Simulation summary

1. Cu₆MnTa (space group P4/mmm), using the TaMnNi₆ cell parameters: GGA-PBEsol (remark: doubtful) magnetocrystalline anisotropy (positive for an easy axis) -0.487 meV/atom, magnetocrystalline anisotropy per volume (positive for an easy axis) -6.845 MJ/m³
2. WAl₃Sc₃O₁₂ (space group R3): r2SCAN meta-GGA formation energy -3.26 eV per atom